Simulation summary

the gas-phase ligand exchange MoH2Cp2 + Zn(C2H5)2 → MoH(C2H5)Cp2 + ZnH(C2H5) by ωB97M-V//ωB97X-D3(BJ) (remark: not checked against measurements; part of the path wasn't followed, so the barrier may be higher) -> ΔH‡(298 K) from separated reactants on the singlet surface 154.6 kJ/mol
exchange reaction SiF₄(g) + AlH(CH₃)₂(g) → SiHF₃(g) + Al(CH₃)₂F(g) by PBE0-D3(BJ)//ωB97X-D3(BJ) (remark: not checked against measurements) -> H(TS) − ΣH(isolated starting reactants) at 298 K for step 2 of 2 on the singlet path -25.7 kJ/mol